Relaxed structures from a DFT study of interstitial C near the interface of nitrided SiO2 on the polar faces of 4H-SiC

They can include metastable forms and reference structures, such as a clean host or a free molecule. Learned potentials proposed many of the starting structures, and made any amorphous part.

A periodic cell (C84H3N13O62Si122, charge +3, net moment 1 μB), relaxed in r2SCAN:
284
Lattice="11.0972 0 0 -0.4268 11.089 0 -0.4669 -0.38 26.8402" pbc="T T T"
C 7.965 0.698 0.538
C 3.199 7.233 0.514
C 0.127 7.936 0.57
C 2.003 2.044 0.705
C 6.314 6.494 0.678
C 10.095 2.938 0.78
C 1.164 5.039 0.834
N 4.99 1.362 0.922
N 8.341 8.793 0.874
N 5.388 9.542 0.867
N 2.438 10.221 0.948
N 10.528 10.97 0.895
N 7.064 3.612 0.952
N 4.162 4.263 0.952
N 9.192 5.833 0.995
Si 4.954 7.823 0.999
Si 1.906 8.509 1.1
Si 7.096 10.018 1.229
Si 1.563 0.319 1.345
Si 9.71 1.14 1.29
Si 6.672 1.908 1.324
Si 3.731 2.567 1.341
Si 10.017 9.293 1.255
Si 4.133 10.75 1.344
Si 0.729 3.312 1.403
Si 8.744 4.137 1.403
Si 5.807 4.77 1.391
Si 2.895 5.47 1.364
Si -0.209 6.24 1.407
Si 7.996 7.089 1.363
C 4.471 7.657 2.926
C 1.869 8.349 3.019
C 1.606 0.352 3.243
C 9.691 1.148 3.205
C 6.739 1.929 3.226
C 3.253 8.268 3.219
C 10.129 9.231 3.184
C 7.156 10.092 3.176
C 4.243 10.841 3.249
C 3.71 2.58 3.25
C 0.719 3.31 3.278
C 8.803 4.115 3.281
C 5.825 4.851 3.272
C 2.812 5.481 3.256
C -0.199 6.266 3.275
C 7.876 7.098 3.257
Si 0.733 9.717 3.845
Si 8.878 10.513 3.839
Si 6.363 0.259 3.877
Si 3.304 0.876 3.907
Si 0.306 1.589 3.88
Si 8.426 2.387 3.885
Si 5.418 3.104 3.891
Si 2.42 3.773 3.899
Si 10.516 4.54 3.908
Si 7.523 5.349 3.917
Si 4.486 5.955 3.896
Si 1.504 6.652 3.877
Si 9.652 7.55 3.89
Si 6.775 8.436 3.961
Si 4.316 9.29 4.189
C 0.767 9.729 5.744
C 8.868 10.492 5.748
C 6.312 0.165 5.787
C 3.319 0.878 5.8
C 0.323 1.607 5.772
C 8.434 2.368 5.779
C 5.444 3.111 5.783
C 2.458 3.838 5.785
C 10.561 4.576 5.788
C 7.565 5.341 5.796
C 4.588 6.094 5.769
C 1.602 6.801 5.753
C 9.7 7.542 5.776
C 6.743 8.306 5.826
C 3.808 9.044 5.916
Si 1.603 0.373 6.397
Si 9.714 1.124 6.396
Si 6.734 1.894 6.427
Si 3.742 2.616 6.418
Si 0.747 3.339 6.405
Si 8.848 4.098 6.407
Si 5.868 4.836 6.421
Si 2.881 5.569 6.407
Si -0.117 6.31 6.402
Si 8.015 7.047 6.441
Si 2.036 8.518 6.408
Si 10.145 9.261 6.404
Si 7.172 10.035 6.441
Si 5.055 7.777 6.492
Si 4.189 10.8 6.501
C 1.606 0.369 8.277
C 9.71 1.115 8.273
C 6.727 1.88 8.313
C 3.752 2.616 8.295
C 0.754 3.345 8.284
C 8.847 4.103 8.278
C 5.865 4.836 8.307
C 2.897 5.575 8.283
C -0.11 6.319 8.276
C 8.008 7.052 8.323
C 5.028 7.775 8.35
C 2.037 8.519 8.307
C 10.146 9.268 8.296
C 7.153 10.012 8.319
C 4.171 10.755 8.36
Si -0.096 -0.097 8.939
Si 2.052 2.088 8.893
Si 10.113 2.847 8.871
Si 7.154 3.608 8.945
Si 1.183 5.102 8.889
Si 9.296 5.812 8.943
Si 8.011 0.647 8.952
Si 5.023 1.395 8.971
Si 4.164 4.339 8.954
Si 6.305 6.546 8.973
Si 3.31 7.285 8.969
Si 0.318 8.03 8.951
Si 8.442 8.781 8.951
Si 5.452 9.506 8.977
Si 2.45 10.245 8.968
C 10.102 2.846 10.72
C 1.184 5.117 10.748
C -0.091 -0.087 10.842
C 8.006 0.646 10.843
C 2.064 2.075 10.756
C 7.158 3.611 10.837
C 9.294 5.811 10.839
C 8.436 8.791 10.84
C 5.012 1.384 10.854
C 4.165 4.341 10.858
C 6.298 6.552 10.857
C 3.298 7.28 10.868
C 0.3 8.027 10.857
C 5.435 9.494 10.865
C 2.441 10.239 10.871
Si 0.742 3.352 11.163
Si 1.603 0.406 11.524
Si 9.726 1.158 11.457
Si 6.718 1.891 11.467
Si 3.718 2.618 11.485
Si 8.883 4.079 11.457
Si 5.88 4.833 11.502
Si 2.858 5.552 11.504
Si -0.103 6.289 11.502
Si 8.011 7.06 11.457
Si 5.003 7.761 11.518
Si 1.999 8.507 11.504
Si 10.137 9.293 11.493
Si 7.14 10.012 11.48
Si 4.156 10.741 11.486
C 0.76 3.327 12.887
C 9.746 1.177 13.35
C 6.706 1.892 13.327
C 8.019 7.065 13.312
C 3.708 2.62 13.383
C 8.925 4.054 13.37
C 5.923 4.836 13.405
C 2.843 5.509 13.43
C -0.106 6.255 13.446
C 4.988 7.727 13.431
C 1.988 8.491 13.379
C 10.134 9.32 13.394
C 7.131 10.014 13.358
C 4.157 10.719 13.367
C 1.611 0.42 13.502
Si 0.373 1.849 13.926
Si 2.226 3.749 13.919
Si -0.356 4.395 13.934
Si 7.676 5.342 13.946
Si 6.272 0.17 13.978
Si 3.348 0.898 14.035
Si 8.423 2.369 13.96
Si 5.438 3.137 14.025
Si 9.691 7.596 13.981
Si 6.717 8.272 14.001
Si 3.697 8.993 13.957
Si 8.821 10.562 13.975
Si 4.562 5.97 14.083
Si 1.581 6.745 14.105
Si 0.733 9.749 14.102
C 0.751 3.312 15.214
H 6.727 8.264 15.479
O 3.652 0.972 15.649
O 8.409 2.196 15.591
O 7.955 5.463 15.551
O 3.498 8.951 15.572
O 8.573 10.75 15.6
N 6.319 0.417 15.709
O 4.538 5.669 15.706
N 9.51 7.79 15.68
N 5.387 3.104 15.77
N 0.752 9.429 15.836
N 1.649 6.801 15.864
Si 7.941 0.76 16.233
Si 5.071 1.465 16.326
H 0.734 3.287 16.303
Si 2.151 8.439 16.328
Si 8.99 6.332 16.451
O 10.366 5.451 16.67
Si -0.614 8.783 16.723
Si 5.007 4.492 16.76
Si 0.619 6.249 17.176
O 6.129 5.177 17.703
O 0.042 7.678 17.724
O 7.921 0.868 17.805
O 3.911 3.918 17.843
O 8.224 6.786 17.763
O 2.612 8.395 17.846
O 9.761 9.692 17.838
O 4.917 1.514 17.933
Si 6.868 6.352 18.528
O 1.163 5.628 18.584
O 5.944 7.671 18.69
Si 3.993 2.58 18.777
O 0.272 0.644 18.856
O 2.519 1.964 18.984
Si 10.003 10.46 19.24
Si 7.612 0.366 19.308
O 6.011 10.331 19.333
Si 2.466 8.827 19.387
O 2.057 10.39 19.376
Si 1.72 0.717 19.589
O 8.99 -0.274 19.813
Si 5.527 8.825 19.752
O 7.424 5.779 19.92
Si 0.677 6.335 20.004
O 3.941 8.758 20.03
O 10.136 6.184 20.09
O 1.429 7.792 20.1
O 7.398 1.708 20.176
O 4.634 2.806 20.231
O -0.384 9.776 20.566
Si 8.797 5.497 20.728
O 8.913 3.874 20.879
O 6.241 8.428 21.143
O 1.425 0.826 21.195
O 1.18 5.563 21.344
Si 7.915 2.69 21.368
Si 5.117 2.585 21.752
Si 0.201 10.636 21.832
O 6.539 3.339 21.957
O 5.381 1.03 22.16
O 8.546 6.144 22.181
O 7.559 10.438 22.178
O 8.669 1.83 22.524
Si 6.595 9.195 22.502
O 10.521 0.003 22.786
O 3.959 3.088 22.751
O 1.244 9.854 22.805
Si 1.277 5.724 22.936
Si 8.972 0.313 23.003
O 2.365 6.865 23.337
O 5.282 9.761 23.256
Si 7.675 6.6 23.432
Si 5.246 0.188 23.53
O 7.337 8.165 23.464
O 1.795 4.337 23.557
O 6.301 5.743 23.582
O -0.11 6.11 23.676
O 3.699 0.147 23.932
Si 3.154 3.624 24.023
Si 1.996 10.298 24.169
O 8.628 0.002 24.583
Si 2.914 7.45 24.719
O 6.112 0.828 24.775
O 4.167 4.642 24.782
Si 5.261 5.821 24.795
O 8.559 6.422 24.756
O 4.52 7.277 24.836
Si 10.072 6.01 25
O 2.469 8.967 24.955
O 2.623 2.496 25.066
O 1.475 0.077 25.152
O -0.088 2.115 25.204
O 8.226 2.365 25.347
O 9.983 4.444 25.445
Si 7.578 0.853 25.478
Si 1.396 1.615 25.653
Si 9.705 2.89 25.785
O 2.353 6.564 25.991
O -0.417 7.153 26.029
O 6.15 5.783 26.156
H 0.733 4.654 26.583

A periodic cell (C84H3N13O62Si122, charge +4), relaxed in r2SCAN:
284
Lattice="11.0972 0 0 -0.4268 11.089 0 -0.4669 -0.38 26.8402" pbc="T T T"
C 8.015 0.732 0.528
C 3.062 7.691 0.575
C 2.03 2.108 0.707
C 6.512 6.45 0.66
C 0.18 7.991 0.654
C 10.164 2.966 0.783
N 5.463 9.602 0.809
N 5.038 1.355 0.912
C 1.316 5.096 0.875
N 8.394 8.807 0.862
N 2.427 10.418 0.947
N 10.544 11.01 0.9
N 7.145 3.595 0.966
N 4.274 4.167 0.976
N 9.34 5.822 0.996
Si 5.397 7.906 1.158
Si 7.163 10.067 1.197
Si 9.738 1.174 1.292
Si 6.71 1.9 1.335
Si 8.16 7.068 1.346
Si 1.847 8.819 1.319
Si 10.041 9.337 1.284
Si 4.143 10.79 1.342
Si 1.547 0.433 1.371
Si 3.779 2.522 1.355
Si 0.786 3.361 1.421
Si 8.823 4.136 1.415
Si 5.899 4.742 1.41
Si 3.058 5.287 1.536
Si -0.085 6.27 1.453
C 3.819 6.996 1.529
C 4.554 7.599 2.864
C 7.111 10.034 3.149
C 9.664 1.141 3.205
C 6.703 1.847 3.232
C 7.988 7.043 3.233
C 1.902 8.531 3.196
C 10.097 9.254 3.203
C 4.137 10.711 3.222
C 1.551 0.395 3.261
C 3.704 2.557 3.261
C 0.723 3.32 3.293
C 8.83 4.091 3.288
C 5.857 4.82 3.279
C -0.12 6.283 3.304
C 2.834 5.449 3.37
Si 3.615 9.009 3.791
Si 8.84 10.508 3.844
Si 6.254 0.14 3.869
Si 3.271 0.851 3.891
Si 0.273 1.608 3.893
Si 8.394 2.357 3.883
Si 5.415 3.07 3.889
Si 10.541 4.555 3.919
Si 7.552 5.311 3.91
Si 4.533 5.971 3.901
Si 1.575 6.772 3.891
Si 9.714 7.542 3.895
Si 6.905 8.354 3.876
Si 0.674 9.765 3.884
Si 2.414 3.75 3.955
C 6.684 8.273 5.72
C 3.702 8.981 5.714
C 8.823 10.477 5.746
C 6.263 0.131 5.766
C 3.281 0.854 5.784
C 0.284 1.601 5.784
C 8.401 2.346 5.777
C 5.421 3.085 5.78
C 2.434 3.8 5.824
C 10.544 4.563 5.799
C 7.552 5.315 5.788
C 4.577 6.053 5.771
C 1.582 6.784 5.782
C 9.682 7.531 5.778
C 0.71 9.733 5.774
Si 1.569 0.366 6.4
Si 9.678 1.108 6.394
Si 6.698 1.855 6.407
Si 3.721 2.579 6.417
Si 0.721 3.322 6.42
Si 8.83 4.074 6.4
Si 5.849 4.81 6.411
Si 2.864 5.546 6.403
Si -0.131 6.294 6.402
Si 7.982 7.026 6.405
Si 4.973 7.771 6.382
Si 1.997 8.503 6.403
Si 10.106 9.253 6.41
Si 7.117 10.009 6.394
Si 4.13 10.71 6.391
C 1.575 0.359 8.282
C 9.679 1.096 8.272
C 6.696 1.853 8.298
C 3.728 2.591 8.295
C 0.724 3.329 8.298
C 8.819 4.083 8.274
C 5.84 4.814 8.298
C 2.872 5.554 8.283
C -0.139 6.304 8.279
C 7.971 7.041 8.294
C 4.987 7.771 8.278
C 2.001 8.506 8.305
C 10.109 9.254 8.3
C 7.116 9.982 8.285
C 4.13 10.712 8.293
Si -0.124 -0.115 8.938
Si 7.979 0.618 8.931
Si 4.993 1.349 8.938
Si 2.028 2.07 8.896
Si 10.084 2.828 8.871
Si 7.126 3.583 8.933
Si 4.142 4.316 8.946
Si 1.16 5.088 8.889
Si 9.264 5.796 8.928
Si 6.266 6.537 8.933
Si 3.285 7.27 8.944
Si 0.288 8.014 8.947
Si 8.407 8.763 8.936
Si 5.413 9.482 8.937
Si 2.426 10.225 8.951
C 10.072 2.832 10.719
C 1.157 5.106 10.75
C -0.117 -0.101 10.84
C 7.978 0.626 10.827
C 4.984 1.359 10.831
C 2.04 2.06 10.76
C 7.13 3.594 10.826
C 9.263 5.799 10.829
C 6.267 6.542 10.829
C 8.405 8.777 10.827
C 5.405 9.478 10.837
C 4.141 4.325 10.853
C 3.275 7.266 10.852
C 0.271 8.013 10.854
C 2.415 10.225 10.861
Si 0.71 3.344 11.161
Si 7.977 7.051 11.447
Si 1.576 0.393 11.525
Si 9.695 1.145 11.452
Si 6.686 1.875 11.455
Si 3.694 2.603 11.481
Si 8.851 4.069 11.452
Si 5.853 4.825 11.491
Si 2.832 5.541 11.502
Si -0.135 6.279 11.502
Si 4.973 7.751 11.503
Si 1.97 8.494 11.496
Si 10.106 9.281 11.489
Si 7.105 9.999 11.468
Si 4.127 10.726 11.476
C 0.743 3.307 12.884
C 9.722 1.161 13.342
C 6.683 1.879 13.315
C 7.997 7.053 13.304
C 7.105 10.001 13.347
C 3.692 2.608 13.377
C 8.905 4.039 13.362
C 5.908 4.827 13.396
C 2.825 5.495 13.432
C -0.126 6.238 13.446
C 4.968 7.715 13.416
C 1.967 8.474 13.371
C 10.111 9.306 13.389
C 4.136 10.707 13.358
C 1.591 0.405 13.499
Si 0.347 1.835 13.928
Si 2.202 3.736 13.923
Si -0.38 4.382 13.939
Si 7.66 5.333 13.949
Si 3.675 8.982 13.95
Si 6.247 0.161 13.981
Si 3.327 0.888 14.039
Si 8.398 2.358 13.956
Si 5.417 3.132 14.028
Si 9.668 7.587 13.985
Si 6.691 8.261 13.997
Si 8.794 10.55 13.973
Si 4.545 5.963 14.085
Si 1.559 6.735 14.116
Si 0.71 9.737 14.103
C 0.724 3.297 15.215
O 7.961 5.45 15.549
H 6.701 8.252 15.475
O 3.639 0.971 15.648
O 8.39 2.186 15.583
O 3.484 8.944 15.562
O 8.546 10.736 15.595
N 6.299 0.415 15.708
O 4.544 5.674 15.707
N 9.5 7.78 15.682
N 5.377 3.108 15.77
N 0.738 9.42 15.83
N 1.641 6.796 15.873
Si 7.923 0.752 16.235
Si 5.056 1.469 16.332
H 0.705 3.272 16.303
Si 2.141 8.439 16.333
Si 8.992 6.318 16.46
O 10.372 5.444 16.683
Si -0.627 8.78 16.729
Si 5.016 4.503 16.771
Si 0.618 6.248 17.203
O 6.136 5.191 17.716
O 0.037 7.681 17.729
O 7.912 0.87 17.804
O 3.917 3.934 17.848
O 8.234 6.775 17.772
O 2.61 8.415 17.845
O 9.761 9.702 17.838
O 4.91 1.526 17.937
O 1.173 5.65 18.615
Si 6.881 6.36 18.553
O 5.969 7.687 18.709
O 0.295 0.65 18.843
Si 4.001 2.6 18.79
O 2.524 1.997 18.998
Si 10.021 10.475 19.239
Si 7.628 0.386 19.32
Si 2.485 8.857 19.389
O 6.031 10.348 19.356
O 2.089 10.422 19.377
Si 1.735 0.738 19.59
O 9.014 -0.245 19.814
Si 5.547 8.841 19.771
O 7.446 5.812 19.952
Si 0.698 6.374 20.037
O 3.958 8.771 20.028
O 10.161 6.217 20.123
O 1.444 7.832 20.105
O 7.423 1.739 20.172
O 4.653 2.833 20.237
O -0.363 9.791 20.564
Si 8.822 5.524 20.756
O 8.946 3.902 20.879
O 1.434 0.845 21.194
O 6.245 8.449 21.171
Si 7.947 2.718 21.364
O 1.22 5.644 21.397
Si 5.152 2.622 21.756
Si 0.223 10.65 21.833
O 6.574 3.374 21.953
O 5.417 1.067 22.163
O 8.592 6.152 22.224
O 7.574 10.474 22.175
O 8.706 1.857 22.517
Si 6.62 9.228 22.517
O 10.543 0.006 22.79
O 4.009 3.14 22.768
O 1.279 9.882 22.81
Si 8.998 0.34 22.997
Si 1.313 5.766 22.99
O 5.316 9.798 23.288
Si 5.282 0.234 23.538
Si 7.731 6.646 23.468
O 2.416 6.873 23.466
O 7.386 8.21 23.476
O 1.825 4.365 23.584
O 6.343 5.802 23.604
O -0.057 6.181 23.739
O 3.731 0.204 23.925
Si 3.195 3.66 24.039
Si 2.027 10.358 24.164
O 8.656 0.043 24.579
O 6.148 0.889 24.778
O 4.187 4.697 24.813
Si 5.309 5.849 24.821
O 8.623 6.505 24.803
Si 2.97 7.537 24.796
O 4.56 7.301 24.94
O 2.523 9.047 24.981
O 1.5 0.132 25.14
O 2.675 2.534 25.085
Si 10.13 6.074 25.065
O -0.042 2.172 25.19
O 8.279 2.417 25.351
Si 7.618 0.907 25.47
O 10.054 4.502 25.484
Si 1.431 1.663 25.654
Si 9.758 2.94 25.789
O 6.262 5.771 26.14
O -0.302 7.199 26.11
O 2.453 6.751 26.221
H 0.895 4.689 26.624

A periodic cell (C84H3N13O62Si122, charge +2), relaxed in r2SCAN:
284
Lattice="11.0972 0 0 -0.4268 11.089 0 -0.4669 -0.38 26.8402" pbc="T T T"
Si 1.904 8.603 0.258
C 0.094 7.944 0.538
C 7.978 0.683 0.552
C 2.023 2.031 0.707
C 10.128 2.923 0.808
C 6.303 6.504 0.78
N 2.421 10.211 0.799
N 5.001 1.339 0.941
C 1.225 5.047 0.858
N 8.364 8.764 0.916
N 5.406 9.53 0.908
N 10.534 10.949 0.9
N 7.088 3.588 0.993
N 4.183 4.266 1.016
N 9.242 5.801 1.031
Si 1.558 0.297 1.335
Si 9.72 1.122 1.313
C 3.212 7.391 1.254
Si 10.028 9.277 1.306
Si 7.119 9.998 1.278
Si 4.139 10.723 1.346
Si 6.686 1.876 1.366
Si 3.749 2.542 1.379
Si 0.762 3.3 1.428
Si 8.778 4.11 1.449
Si -0.157 6.243 1.433
Si 8.049 7.056 1.433
Si 5.103 7.871 1.433
Si 5.846 4.751 1.466
Si 2.921 5.406 1.515
C 2.563 7.977 2.246
C 1.616 0.323 3.232
C 9.7 1.103 3.22
C 10.155 9.2 3.217
C 7.152 10 3.211
C 4.144 10.689 3.25
C 6.724 1.829 3.255
C 3.732 2.542 3.275
C 0.768 3.296 3.298
C 8.844 4.057 3.313
C 5.875 4.799 3.328
C -0.087 6.263 3.306
C 8.015 7.024 3.306
C 5.082 7.747 3.313
C 2.906 5.481 3.364
C 2.055 8.432 3.363
Si 6.306 0.121 3.902
Si 3.309 0.831 3.921
Si 0.313 1.569 3.895
Si 8.424 2.322 3.914
Si 5.445 3.054 3.929
Si 10.557 4.517 3.937
Si 9.718 7.501 3.935
Si 6.778 8.271 3.94
Si 0.698 9.747 3.913
Si 8.857 10.468 3.874
Si 2.474 3.747 3.966
Si 7.58 5.295 3.957
Si 4.624 6.014 3.98
Si 1.583 6.599 4.028
Si 3.897 9.015 4.007
C 6.293 0.107 5.798
C 3.311 0.838 5.806
C 0.324 1.571 5.782
C 8.432 2.32 5.8
C 5.45 3.062 5.811
C 2.467 3.791 5.833
C 10.57 4.539 5.812
C 7.578 5.295 5.829
C 4.603 6.029 5.843
C 9.715 7.504 5.812
C 6.734 8.255 5.824
C 3.747 8.976 5.845
C 0.754 9.7 5.782
C 8.86 10.45 5.772
C 1.611 6.748 5.859
Si 1.603 0.344 6.431
Si 9.71 1.081 6.421
Si 6.728 1.832 6.448
Si 0.752 3.299 6.441
Si 8.852 4.052 6.437
Si 10.134 9.226 6.445
Si 7.154 9.975 6.449
Si 3.751 2.565 6.452
Si 5.879 4.786 6.467
Si 2.909 5.512 6.476
Si -0.125 6.265 6.461
Si 8.008 7.015 6.465
Si 5.038 7.742 6.483
Si 2.027 8.485 6.473
Si 4.168 10.72 6.47
C 1.601 0.339 8.298
C 9.708 1.08 8.291
C 6.724 1.837 8.328
C 3.751 2.576 8.317
C 0.75 3.309 8.308
C 8.847 4.063 8.3
C 5.867 4.794 8.34
C 2.895 5.534 8.332
C -0.117 6.282 8.317
C 8.003 7.018 8.342
C 5.013 7.753 8.349
C 2.022 8.487 8.347
C 10.138 9.236 8.325
C 7.145 9.975 8.328
C 4.158 10.706 8.343
Si 2.049 2.055 8.921
Si 10.109 2.813 8.899
Si 1.177 5.066 8.928
Si -0.101 -0.127 8.966
Si 8.005 0.608 8.969
Si 5.017 1.346 8.98
Si 7.151 3.567 8.97
Si 4.164 4.298 8.99
Si 9.283 5.777 8.973
Si 6.293 6.519 8.986
Si 3.305 7.254 8.999
Si 0.305 7.998 8.989
Si 8.429 8.75 8.974
Si 5.44 9.475 8.988
Si 2.445 10.215 8.993
C 10.098 2.817 10.74
C 2.055 2.05 10.773
C 1.175 5.087 10.777
C -0.096 -0.114 10.861
C 8.002 0.617 10.856
C 5.005 1.349 10.862
C 7.152 3.579 10.854
C 4.158 4.31 10.883
C 9.284 5.782 10.861
C 6.286 6.528 10.866
C 3.29 7.254 10.891
C 0.29 8 10.884
C 8.426 8.763 10.856
C 5.426 9.469 10.874
C 2.435 10.213 10.891
Si 0.742 3.315 11.189
Si 1.6 0.379 11.539
Si 9.722 1.127 11.471
Si 6.713 1.857 11.475
Si 3.714 2.583 11.498
Si 8.879 4.046 11.474
Si 5.877 4.804 11.51
Si 2.852 5.523 11.524
Si -0.109 6.258 11.525
Si 8.001 7.031 11.469
Si 4.997 7.738 11.528
Si 1.994 8.481 11.524
Si 10.129 9.266 11.508
Si 7.132 9.984 11.491
Si 4.151 10.711 11.5
C 0.741 3.316 12.909
C 6.693 1.873 13.335
C 8.004 7.046 13.323
C 9.735 1.16 13.362
C 3.695 2.599 13.398
C 8.91 4.04 13.383
C 5.909 4.822 13.411
C 2.827 5.494 13.447
C 4.973 7.717 13.439
C 1.972 8.479 13.399
C 10.117 9.304 13.406
C 7.116 9.998 13.371
C 4.142 10.702 13.382
C 1.599 0.407 13.519
C -0.119 6.242 13.468
Si 0.366 1.829 13.936
Si 2.22 3.726 13.924
Si -0.366 4.373 13.938
Si 7.665 5.32 13.95
Si 6.259 0.151 13.979
Si 3.34 0.879 14.044
Si 8.414 2.35 13.954
Si 5.43 3.119 14.014
Si 9.682 7.574 13.977
Si 6.706 8.252 14.004
Si 3.687 8.976 13.966
Si 8.808 10.545 13.978
Si 4.553 5.958 14.066
Si 1.574 6.729 14.115
Si 0.718 9.738 14.101
C 0.744 3.292 15.231
H 6.714 8.242 15.483
O 8.396 2.191 15.589
O 7.942 5.445 15.561
O 3.48 8.945 15.586
O 8.553 10.739 15.608
N 6.3 0.41 15.715
O 3.643 0.967 15.667
O 4.531 5.689 15.696
N 9.498 7.776 15.678
N 5.379 3.109 15.768
N 0.72 9.437 15.845
N 1.632 6.808 15.889
Si 7.921 0.758 16.219
Si 5.063 1.473 16.325
H 0.73 3.268 16.32
Si 2.121 8.455 16.333
Si 8.973 6.326 16.446
Si 4.998 4.511 16.73
O 10.346 5.45 16.705
Si 10.449 8.781 16.716
Si 0.595 6.266 17.186
O 6.098 5.214 17.69
O 0.017 7.695 17.74
O 7.884 0.894 17.792
O 3.893 3.959 17.816
O 8.206 6.81 17.751
O 9.677 9.666 17.833
O 4.921 1.552 17.942
O 2.565 8.482 17.862
Si 6.85 6.38 18.504
O 1.13 5.663 18.612
O 0.315 0.608 18.693
O 5.961 7.721 18.713
Si 3.989 2.633 18.752
O 2.514 2.015 18.934
Si 9.987 10.503 19.172
Si 7.613 0.452 19.31
Si 2.46 8.883 19.41
O 6.046 10.379 19.409
Si 1.703 0.774 19.517
O 2.087 10.458 19.478
O 9.032 -0.11 19.8
Si 5.537 8.865 19.779
O 7.401 5.763 19.878
Si 0.639 6.402 20.006
O 3.946 8.793 20.03
O 7.407 1.827 20.137
O 10.093 6.302 20.119
O 1.421 7.843 20.123
O 4.598 2.905 20.218
O -0.414 9.85 20.524
Si 8.762 5.575 20.723
O 8.968 3.962 20.918
O 1.275 0.996 21.082
O 6.213 8.448 21.191
Si 7.92 2.793 21.343
O 1.109 5.596 21.344
Si 5.154 2.767 21.72
Si 0.143 10.774 21.749
O 6.569 3.549 21.871
O 5.574 1.246 22.129
O 8.39 6.259 22.136
O 7.623 10.428 22.141
O 8.598 1.885 22.517
Si 6.591 9.257 22.519
O 1.276 10.058 22.664
O 10.509 0.103 22.777
O 4.011 3.253 22.756
Si 1.24 5.839 22.919
Si 8.949 0.372 22.98
O 2.281 7.071 23.177
O 5.297 9.948 23.202
Si 7.535 6.633 23.423
Si 5.297 0.391 23.462
O 7.252 8.216 23.546
O 3.707 0.566 23.638
O 1.862 4.524 23.602
O 6.109 5.867 23.621
O -0.152 6.155 23.698
Si 2.123 10.589 23.926
Si 3.168 3.706 24.044
Si 2.827 7.774 24.501
O 2.963 9.352 24.491
O 8.581 0.038 24.551
O 8.437 6.235 24.68
O 6.089 0.92 24.806
O 4.166 4.609 24.946
Si 5.149 5.877 24.906
O 2.57 2.583 25.049
Si 9.974 5.975 24.98
O 4.239 7.208 24.997
O 1.595 0.135 25.071
O -0.098 2.07 25.224
O 8.234 2.381 25.385
Si 7.565 0.876 25.497
O 10.034 4.422 25.462
Si 1.41 1.637 25.653
O 1.712 7.565 25.672
Si 9.719 2.877 25.817
O 10.301 7.16 26.064
O 6.089 5.946 26.229
H 0.826 4.657 26.607
